## Li1 Rb1 S2 Zn1 (I-4m2), temperature: 300, grain: 50, mass of: Rb, mass: 39.0
Boltzmann equation in r2SCAN+rVV10, with Rb's mass set to 39 results
share of κ_lat due to interband phonon tunnelling at 300 K (r2SCAN, Boltzmann equation, mass substitution on one element): 2.00 %
four-phonon contribution to the total scattering rate of heat-carrying phonons at 300 K with one element's mass modified (BTE, r2SCAN): 13.6 %
phonon mean free path at 50% cumulative lattice thermal conductivity at 300 K (BTE, r2SCAN, one element's mass changed): 27.5 nm
κL along a at 300 K (BTE, r2SCAN, one element's mass modified): 5.21 W/m·K
b-axis lattice thermal conductivity at 300 K (BTE, r2SCAN) with the atomic mass of one element changed: 5.21 W/m·K
c-axis lattice thermal conductivity at 300 K from the Boltzmann transport equation in r2SCAN with the atomic mass of one element altered: 2.14 W/m·K

## ordered ZnTe0.8Se0.2 (R3m), temperature: 300, mass of: Se, mass: 32.1
Boltzmann equation in r2SCAN, with Se's mass set to 32.1 results
share of κ_lat due to interband phonon tunnelling at 300 K (r2SCAN, Boltzmann equation, mass substitution on one element): 1.00 %
four-phonon contribution to the total scattering rate of heat-carrying phonons at 300 K with one element's mass modified (BTE, r2SCAN): 16.0 %
phonon mean free path at 50% cumulative lattice thermal conductivity at 300 K (BTE, r2SCAN, one element's mass changed): 236.6 nm
κL along a at 300 K (BTE, r2SCAN, one element's mass modified): 11.57 W/m·K
b-axis lattice thermal conductivity at 300 K (BTE, r2SCAN) with the atomic mass of one element changed: 11.57 W/m·K
c-axis lattice thermal conductivity at 300 K from the Boltzmann transport equation in r2SCAN with the atomic mass of one element altered: 9.14 W/m·K

## magnesium aluminate (P2_1/m), temperature: 300, mass of: Mg, mass: 6.0
Boltzmann equation in r2SCAN, with Mg's mass set to 6 results
share of κ_lat due to interband phonon tunnelling at 300 K (r2SCAN, Boltzmann equation, mass substitution on one element): 9.79 %
four-phonon contribution to the total scattering rate of heat-carrying phonons at 300 K with one element's mass modified (BTE, r2SCAN): 13.0 %
phonon mean free path at 50% cumulative lattice thermal conductivity at 300 K (BTE, r2SCAN, one element's mass changed): 62.9 nm
κL along a at 300 K (BTE, r2SCAN, one element's mass modified): 13.86 W/m·K
b-axis lattice thermal conductivity at 300 K (BTE, r2SCAN) with the atomic mass of one element changed: 10.40 W/m·K
c-axis lattice thermal conductivity at 300 K from the Boltzmann transport equation in r2SCAN with the atomic mass of one element altered: 6.39 W/m·K

## ordered Mg0.5Zn0.5Te0.5S0.5 (R3m), temperature: 300, grain: 20, mass of: S, mass: 79.0
Boltzmann equation in r2SCAN+rVV10, with S's mass set to 79 results
share of κ_lat due to interband phonon tunnelling at 300 K (r2SCAN, Boltzmann equation, mass substitution on one element): 0.39 %
four-phonon contribution to the total scattering rate of heat-carrying phonons at 300 K with one element's mass modified (BTE, r2SCAN): 14.8 %
phonon mean free path at 50% cumulative lattice thermal conductivity at 300 K (BTE, r2SCAN, one element's mass changed): 99.3 nm
κL along a at 300 K (BTE, r2SCAN, one element's mass modified): 17.61 W/m·K
b-axis lattice thermal conductivity at 300 K (BTE, r2SCAN) with the atomic mass of one element changed: 17.61 W/m·K
c-axis lattice thermal conductivity at 300 K from the Boltzmann transport equation in r2SCAN with the atomic mass of one element altered: 12.76 W/m·K

## 2H delafossite YCuO2, temperature: 300, mass of: Cu, mass: 197.0
Boltzmann equation in r2SCAN, with Cu's mass set to 197 results
share of κ_lat due to interband phonon tunnelling at 300 K (r2SCAN, Boltzmann equation, mass substitution on one element): 0.70 %
four-phonon contribution to the total scattering rate of heat-carrying phonons at 300 K with one element's mass modified (BTE, r2SCAN): 9.5 %
phonon mean free path at 50% cumulative lattice thermal conductivity at 300 K (BTE, r2SCAN, one element's mass changed): 78.9 nm
κL along a at 300 K (BTE, r2SCAN, one element's mass modified): 14.69 W/m·K
b-axis lattice thermal conductivity at 300 K (BTE, r2SCAN) with the atomic mass of one element changed: 14.69 W/m·K
c-axis lattice thermal conductivity at 300 K from the Boltzmann transport equation in r2SCAN with the atomic mass of one element altered: 21.62 W/m·K

## Be1 Hg3 Te4 (P-43m), temperature: 300, mass of: Hg, mass: 112.4
Boltzmann equation in r2SCAN+rVV10, with Hg's mass set to 112.4 results
share of κ_lat due to interband phonon tunnelling at 300 K (r2SCAN, Boltzmann equation, mass substitution on one element): 15.32 %
four-phonon contribution to the total scattering rate of heat-carrying phonons at 300 K with one element's mass modified (BTE, r2SCAN): 33.9 %
phonon mean free path at 50% cumulative lattice thermal conductivity at 300 K (BTE, r2SCAN, one element's mass changed): 11.5 nm
κL along a at 300 K (BTE, r2SCAN, one element's mass modified): 0.95 W/m·K
b-axis lattice thermal conductivity at 300 K (BTE, r2SCAN) with the atomic mass of one element changed: 0.95 W/m·K
c-axis lattice thermal conductivity at 300 K from the Boltzmann transport equation in r2SCAN with the atomic mass of one element altered: 0.95 W/m·K

## As2 K4 Zn1 (R-3m), temperature: 300, mass of: Zn, mass: 200.6
Boltzmann equation in r2SCAN+rVV10, with Zn's mass set to 200.6 results
share of κ_lat due to interband phonon tunnelling at 300 K (r2SCAN, Boltzmann equation, mass substitution on one element): 8.33 %
four-phonon contribution to the total scattering rate of heat-carrying phonons at 300 K with one element's mass modified (BTE, r2SCAN): 10.4 %
phonon mean free path at 50% cumulative lattice thermal conductivity at 300 K (BTE, r2SCAN, one element's mass changed): 21.0 nm
κL along a at 300 K (BTE, r2SCAN, one element's mass modified): 1.23 W/m·K
b-axis lattice thermal conductivity at 300 K (BTE, r2SCAN) with the atomic mass of one element changed: 1.23 W/m·K
c-axis lattice thermal conductivity at 300 K from the Boltzmann transport equation in r2SCAN with the atomic mass of one element altered: 1.32 W/m·K

## BeZnSi2As4 (I-4), temperature: 300, mass of: Zn, mass: 112.4
Boltzmann equation in r2SCAN, with Zn's mass set to 112.4 results
share of κ_lat due to interband phonon tunnelling at 300 K (r2SCAN, Boltzmann equation, mass substitution on one element): 0.21 %
four-phonon contribution to the total scattering rate of heat-carrying phonons at 300 K with one element's mass modified (BTE, r2SCAN): 7.1 %
phonon mean free path at 50% cumulative lattice thermal conductivity at 300 K (BTE, r2SCAN, one element's mass changed): 460.7 nm
κL along a at 300 K (BTE, r2SCAN, one element's mass modified): 27.67 W/m·K
b-axis lattice thermal conductivity at 300 K (BTE, r2SCAN) with the atomic mass of one element changed: 27.67 W/m·K
c-axis lattice thermal conductivity at 300 K from the Boltzmann transport equation in r2SCAN with the atomic mass of one element altered: 23.16 W/m·K

## ordered Mg0.5Cd0.5Se (I-42d), temperature: 300, mass of: Cd, mass: 200.6
Boltzmann equation in r2SCAN+rVV10, with Cd's mass set to 200.6 results
share of κ_lat due to interband phonon tunnelling at 300 K (r2SCAN, Boltzmann equation, mass substitution on one element): 1.98 %
four-phonon contribution to the total scattering rate of heat-carrying phonons at 300 K with one element's mass modified (BTE, r2SCAN): 17.3 %
phonon mean free path at 50% cumulative lattice thermal conductivity at 300 K (BTE, r2SCAN, one element's mass changed): 144.6 nm
κL along a at 300 K (BTE, r2SCAN, one element's mass modified): 3.93 W/m·K
b-axis lattice thermal conductivity at 300 K (BTE, r2SCAN) with the atomic mass of one element changed: 3.93 W/m·K
c-axis lattice thermal conductivity at 300 K from the Boltzmann transport equation in r2SCAN with the atomic mass of one element altered: 3.94 W/m·K

## chalcopyrite copper aluminum disulfide, temperature: 300, mass of: Al, mass: 69.7
Boltzmann equation in r2SCAN+rVV10, with Al's mass set to 69.7 results
share of κ_lat due to interband phonon tunnelling at 300 K (r2SCAN, Boltzmann equation, mass substitution on one element): 1.35 %
four-phonon contribution to the total scattering rate of heat-carrying phonons at 300 K with one element's mass modified (BTE, r2SCAN): 15.2 %
phonon mean free path at 50% cumulative lattice thermal conductivity at 300 K (BTE, r2SCAN, one element's mass changed): 204.2 nm
κL along a at 300 K (BTE, r2SCAN, one element's mass modified): 10.57 W/m·K
b-axis lattice thermal conductivity at 300 K (BTE, r2SCAN) with the atomic mass of one element changed: 10.57 W/m·K
c-axis lattice thermal conductivity at 300 K from the Boltzmann transport equation in r2SCAN with the atomic mass of one element altered: 11.22 W/m·K

## ordered MgSe0.5S0.5 (P-4m2), temperature: 300, grain: 20, mass of: Mg, mass: 65.4
Boltzmann equation in r2SCAN, with Mg's mass set to 65.4 results
share of κ_lat due to interband phonon tunnelling at 300 K (r2SCAN, Boltzmann equation, mass substitution on one element): 0.48 %
four-phonon contribution to the total scattering rate of heat-carrying phonons at 300 K with one element's mass modified (BTE, r2SCAN): 10.6 %
phonon mean free path at 50% cumulative lattice thermal conductivity at 300 K (BTE, r2SCAN, one element's mass changed): 91.7 nm
κL along a at 300 K (BTE, r2SCAN, one element's mass modified): 16.42 W/m·K
b-axis lattice thermal conductivity at 300 K (BTE, r2SCAN) with the atomic mass of one element changed: 16.42 W/m·K
c-axis lattice thermal conductivity at 300 K from the Boltzmann transport equation in r2SCAN with the atomic mass of one element altered: 13.69 W/m·K

## double perovskite barium zinc tungstate, temperature: 300, mass of: W, mass: 92.9
Boltzmann equation in r2SCAN, with W's mass set to 92.9 results
share of κ_lat due to interband phonon tunnelling at 300 K (r2SCAN, Boltzmann equation, mass substitution on one element): 8.00 %
four-phonon contribution to the total scattering rate of heat-carrying phonons at 300 K with one element's mass modified (BTE, r2SCAN): 11.6 %
phonon mean free path at 50% cumulative lattice thermal conductivity at 300 K (BTE, r2SCAN, one element's mass changed): 11.5 nm
κL along a at 300 K (BTE, r2SCAN, one element's mass modified): 4.31 W/m·K
b-axis lattice thermal conductivity at 300 K (BTE, r2SCAN) with the atomic mass of one element changed: 4.31 W/m·K
c-axis lattice thermal conductivity at 300 K from the Boltzmann transport equation in r2SCAN with the atomic mass of one element altered: 4.31 W/m·K

## chalcopyrite cadmium silicon phosphide, temperature: 300, mass of: Si, mass: 118.7
Boltzmann equation in r2SCAN+rVV10, with Si's mass set to 118.7 results
share of κ_lat due to interband phonon tunnelling at 300 K (r2SCAN, Boltzmann equation, mass substitution on one element): 0.55 %
four-phonon contribution to the total scattering rate of heat-carrying phonons at 300 K with one element's mass modified (BTE, r2SCAN): 12.3 %
phonon mean free path at 50% cumulative lattice thermal conductivity at 300 K (BTE, r2SCAN, one element's mass changed): 349.2 nm
κL along a at 300 K (BTE, r2SCAN, one element's mass modified): 18.46 W/m·K
b-axis lattice thermal conductivity at 300 K (BTE, r2SCAN) with the atomic mass of one element changed: 18.46 W/m·K
c-axis lattice thermal conductivity at 300 K from the Boltzmann transport equation in r2SCAN with the atomic mass of one element altered: 18.03 W/m·K

## double perovskite Sr2CaTeO6, temperature: 300, mass of: Sr, mass: 40.1
Boltzmann equation in r2SCAN, with Sr's mass set to 40.1 results
share of κ_lat due to interband phonon tunnelling at 300 K (r2SCAN, Boltzmann equation, mass substitution on one element): 12.27 %
four-phonon contribution to the total scattering rate of heat-carrying phonons at 300 K with one element's mass modified (BTE, r2SCAN): 11.4 %
phonon mean free path at 50% cumulative lattice thermal conductivity at 300 K (BTE, r2SCAN, one element's mass changed): 26.7 nm
κL along a at 300 K (BTE, r2SCAN, one element's mass modified): 3.37 W/m·K
b-axis lattice thermal conductivity at 300 K (BTE, r2SCAN) with the atomic mass of one element changed: 3.26 W/m·K
c-axis lattice thermal conductivity at 300 K from the Boltzmann transport equation in r2SCAN with the atomic mass of one element altered: 3.57 W/m·K

## NaAlPH (P63mc), temperature: 300, mass of: Na, mass: 3.0
Boltzmann equation in r2SCAN+rVV10, with Na's mass set to 3 results
share of κ_lat due to interband phonon tunnelling at 300 K (r2SCAN, Boltzmann equation, mass substitution on one element): 2.07 %
four-phonon contribution to the total scattering rate of heat-carrying phonons at 300 K with one element's mass modified (BTE, r2SCAN): 13.9 %
phonon mean free path at 50% cumulative lattice thermal conductivity at 300 K (BTE, r2SCAN, one element's mass changed): 32.7 nm
κL along a at 300 K (BTE, r2SCAN, one element's mass modified): 14.38 W/m·K
b-axis lattice thermal conductivity at 300 K (BTE, r2SCAN) with the atomic mass of one element changed: 14.38 W/m·K
c-axis lattice thermal conductivity at 300 K from the Boltzmann transport equation in r2SCAN with the atomic mass of one element altered: 3.40 W/m·K

## calcium azide (Fddd), temperature: 300, grain: 50, mass of: Ca, mass: 87.6
Boltzmann equation in r2SCAN, with Ca's mass set to 87.6 results
share of κ_lat due to interband phonon tunnelling at 300 K (r2SCAN, Boltzmann equation, mass substitution on one element): 20.00 %
four-phonon contribution to the total scattering rate of heat-carrying phonons at 300 K with one element's mass modified (BTE, r2SCAN): 28.0 %
phonon mean free path at 50% cumulative lattice thermal conductivity at 300 K (BTE, r2SCAN, one element's mass changed): 7.7 nm
κL along a at 300 K (BTE, r2SCAN, one element's mass modified): 2.30 W/m·K
b-axis lattice thermal conductivity at 300 K (BTE, r2SCAN) with the atomic mass of one element changed: 2.53 W/m·K
c-axis lattice thermal conductivity at 300 K from the Boltzmann transport equation in r2SCAN with the atomic mass of one element altered: 1.63 W/m·K

## As1 Mg1 P1 Sn1 (I2_12_12_1), temperature: 300, mass of: Sn, mass: 28.0
Boltzmann equation in r2SCAN, with Sn's mass set to 28 results
share of κ_lat due to interband phonon tunnelling at 300 K (r2SCAN, Boltzmann equation, mass substitution on one element): 0.50 %
four-phonon contribution to the total scattering rate of heat-carrying phonons at 300 K with one element's mass modified (BTE, r2SCAN): 9.2 %
phonon mean free path at 50% cumulative lattice thermal conductivity at 300 K (BTE, r2SCAN, one element's mass changed): 201.5 nm
κL along a at 300 K (BTE, r2SCAN, one element's mass modified): 16.90 W/m·K
b-axis lattice thermal conductivity at 300 K (BTE, r2SCAN) with the atomic mass of one element changed: 19.42 W/m·K
c-axis lattice thermal conductivity at 300 K from the Boltzmann transport equation in r2SCAN with the atomic mass of one element altered: 18.26 W/m·K

## calcium stannate (R-3), temperature: 300, grain: 20, mass of: Ca, mass: 24.3
Boltzmann equation in r2SCAN+rVV10, with Ca's mass set to 24.3 results
share of κ_lat due to interband phonon tunnelling at 300 K (r2SCAN, Boltzmann equation, mass substitution on one element): 2.33 %
four-phonon contribution to the total scattering rate of heat-carrying phonons at 300 K with one element's mass modified (BTE, r2SCAN): 3.1 %
phonon mean free path at 50% cumulative lattice thermal conductivity at 300 K (BTE, r2SCAN, one element's mass changed): 83.0 nm
κL along a at 300 K (BTE, r2SCAN, one element's mass modified): 15.24 W/m·K
b-axis lattice thermal conductivity at 300 K (BTE, r2SCAN) with the atomic mass of one element changed: 15.24 W/m·K
c-axis lattice thermal conductivity at 300 K from the Boltzmann transport equation in r2SCAN with the atomic mass of one element altered: 10.65 W/m·K

## barium metasilicate (R-3m), temperature: 300, mass of: Si, mass: 72.6
Boltzmann equation in r2SCAN, with Si's mass set to 72.6 results
share of κ_lat due to interband phonon tunnelling at 300 K (r2SCAN, Boltzmann equation, mass substitution on one element): 14.56 %
four-phonon contribution to the total scattering rate of heat-carrying phonons at 300 K with one element's mass modified (BTE, r2SCAN): 7.0 %
phonon mean free path at 50% cumulative lattice thermal conductivity at 300 K (BTE, r2SCAN, one element's mass changed): 21.6 nm
κL along a at 300 K (BTE, r2SCAN, one element's mass modified): 2.91 W/m·K
b-axis lattice thermal conductivity at 300 K (BTE, r2SCAN) with the atomic mass of one element changed: 2.91 W/m·K
c-axis lattice thermal conductivity at 300 K from the Boltzmann transport equation in r2SCAN with the atomic mass of one element altered: 4.05 W/m·K

## Ag2 Cd1 Ge1 Te4 (Pc), temperature: 300, mass of: Te, mass: 32.1
Boltzmann equation in r2SCAN, with Te's mass set to 32.1 results
share of κ_lat due to interband phonon tunnelling at 300 K (r2SCAN, Boltzmann equation, mass substitution on one element): 9.48 %
four-phonon contribution to the total scattering rate of heat-carrying phonons at 300 K with one element's mass modified (BTE, r2SCAN): 23.5 %
phonon mean free path at 50% cumulative lattice thermal conductivity at 300 K (BTE, r2SCAN, one element's mass changed): 94.6 nm
κL along a at 300 K (BTE, r2SCAN, one element's mass modified): 0.96 W/m·K
b-axis lattice thermal conductivity at 300 K (BTE, r2SCAN) with the atomic mass of one element changed: 0.86 W/m·K
c-axis lattice thermal conductivity at 300 K from the Boltzmann transport equation in r2SCAN with the atomic mass of one element altered: 0.95 W/m·K

## ordered Mg0.5Zn0.5O (P3m1), temperature: 300, mass of: Mg, mass: 65.4
Boltzmann equation in r2SCAN, with Mg's mass set to 65.4 results
share of κ_lat due to interband phonon tunnelling at 300 K (r2SCAN, Boltzmann equation, mass substitution on one element): 0.18 %
four-phonon contribution to the total scattering rate of heat-carrying phonons at 300 K with one element's mass modified (BTE, r2SCAN): 8.1 %
phonon mean free path at 50% cumulative lattice thermal conductivity at 300 K (BTE, r2SCAN, one element's mass changed): 104.8 nm
κL along a at 300 K (BTE, r2SCAN, one element's mass modified): 50.58 W/m·K
b-axis lattice thermal conductivity at 300 K (BTE, r2SCAN) with the atomic mass of one element changed: 50.58 W/m·K
c-axis lattice thermal conductivity at 300 K from the Boltzmann transport equation in r2SCAN with the atomic mass of one element altered: 46.53 W/m·K

## AlSiO3 (P-31m), temperature: 300, grain: 20, mass of: Si, mass: 70.8
Boltzmann equation in r2SCAN, with Si's mass set to 70.8 results
share of κ_lat due to interband phonon tunnelling at 300 K (r2SCAN, Boltzmann equation, mass substitution on one element): 1.00 %
four-phonon contribution to the total scattering rate of heat-carrying phonons at 300 K with one element's mass modified (BTE, r2SCAN): 2.0 %
phonon mean free path at 50% cumulative lattice thermal conductivity at 300 K (BTE, r2SCAN, one element's mass changed): 183.3 nm
κL along a at 300 K (BTE, r2SCAN, one element's mass modified): 59.13 W/m·K
b-axis lattice thermal conductivity at 300 K (BTE, r2SCAN) with the atomic mass of one element changed: 59.13 W/m·K
c-axis lattice thermal conductivity at 300 K from the Boltzmann transport equation in r2SCAN with the atomic mass of one element altered: 41.56 W/m·K

## LiGaPo2 (I-42d), temperature: 300, mass of: Po, mass: 127.6
Boltzmann equation in r2SCAN+rVV10, with Po's mass set to 127.6 results
share of κ_lat due to interband phonon tunnelling at 300 K (r2SCAN, Boltzmann equation, mass substitution on one element): 2.80 %
four-phonon contribution to the total scattering rate of heat-carrying phonons at 300 K with one element's mass modified (BTE, r2SCAN): 25.2 %
phonon mean free path at 50% cumulative lattice thermal conductivity at 300 K (BTE, r2SCAN, one element's mass changed): 32.2 nm
κL along a at 300 K (BTE, r2SCAN, one element's mass modified): 2.29 W/m·K
b-axis lattice thermal conductivity at 300 K (BTE, r2SCAN) with the atomic mass of one element changed: 2.29 W/m·K
c-axis lattice thermal conductivity at 300 K from the Boltzmann transport equation in r2SCAN with the atomic mass of one element altered: 2.68 W/m·K

## BaSbO2Cl (Cmcm), temperature: 300, mass of: Cl, mass: 127.0
Boltzmann equation in r2SCAN, with Cl's mass set to 127 results
share of κ_lat due to interband phonon tunnelling at 300 K (r2SCAN, Boltzmann equation, mass substitution on one element): 4.66 %
four-phonon contribution to the total scattering rate of heat-carrying phonons at 300 K with one element's mass modified (BTE, r2SCAN): 10.3 %
phonon mean free path at 50% cumulative lattice thermal conductivity at 300 K (BTE, r2SCAN, one element's mass changed): 11.2 nm
κL along a at 300 K (BTE, r2SCAN, one element's mass modified): 2.17 W/m·K
b-axis lattice thermal conductivity at 300 K (BTE, r2SCAN) with the atomic mass of one element changed: 1.57 W/m·K
c-axis lattice thermal conductivity at 300 K from the Boltzmann transport equation in r2SCAN with the atomic mass of one element altered: 6.11 W/m·K